{"compound": "tetragonal Cd₃Be₂O₅", "space_group": "I4/mmm", "method": "DFT-r2SCAN", "volume [Å³/atom]": 10}